Simulation summary

Task: estimate the rev-vdW-DF2 result for a 2D sheet of diboron trioxide (B₂O₃) (R-3c) (3 layers thick).
Answer: ionization potential (IP) 7.33 eV

Task: estimate the rVV10 result for a 2D sheet of NiO₈ICl (R3) (2 layers thick).
Answer: net spin moment 0.18 μ_B/atom

Task: estimate the LDA result for substitutional iron on the nickel site (9-fold site) in intermetallic Ni₂Al₅ (P6₃/mmc) (1 out of 8) (remark: doubtful: it includes the strain energy of another functional's geometry).
Answer: energy of substitution 0.15 eV

Q: What does r²SCAN give for wurtzite aluminium arsenide (P6₃mc)?
A: The calculated smallest valence-to-conduction band gap at the same k-point is 2.275 eV.
In experiments on AlAs (zincblende, F-43m), the smallest direct gap is 3.0 eV.

Task: estimate the MACE-MPA-0 (machine-learned potential) result for a (10-10)-oriented surface of delafossite CuInO₂ (film 4.8 angstroms in thickness).
Answer: specific surface energy 1.22 J m-2

Q: What does SevenNet-l3i5 (machine-learned potential) give for ordered Mg₀.₅Zn₀.₅O (P3m1)?
A: The isotropic shear modulus μ (Hill approximation) is 42.75 GPa, the modulus of elasticity (Hill average) is 114.6 GPa, the elastic constant C11 is 185.6 GPa, the elastic constant C12 is 101.1 GPa, the elastic constant C13 is 86.79 GPa and the elastic constant C33 is 164.5 GPa.

Q: What does GGA-PBEsol give for a (111)-oriented surface of cubic rubidium hexabromostannate(IV) (film 19.1 angstroms in thickness) (remark: doubtful: it includes the strain energy of another functional's geometry)?
A: The specific surface energy is 0.11 J m-2.

Q: What does SevenNet-l3i5 (machine-learned potential) give for Hf3Co2Ge3 (Cmcm)?
A: The average volume per atom is 16.2 Å³ per atom.

Q: What does MACE-MPA-0 (machine-learned potential) give for intermetallic CoCuAl (P3m1) (remark: without LO-TO splitting)?
A: The highest optical phonon frequency at Γ is 284 1/cm.

Q: What does BLYP+D3(BJ) give for substitutional gallium on the germanium site in ordered Ge₀.₅Si₀.₅O₂ (I-4) (1 out of 5)?
A: The total spin moment ms of the cell is 1 μ_B and the maximum local spin moment is 0.173 μ_B.

Task: estimate the GGA-PBE result for a neutral S vacancy (next to 3 Hf) in a sheet of Hf2ZrS6 (27-atom cell).
Answer: workfunction 4.96 eV

Task: estimate the r²SCAN result for a neutral vacancy on the aluminum sublattice (next to 3 As and 1 P) in ordered AlP₀.₅As₀.₅ (R3m) (28-atom cell, chemical potentials of the pure elements) (remark: doubtful: it includes the strain energy of another functional's geometry).
Answer: energy of formation 4.83 eV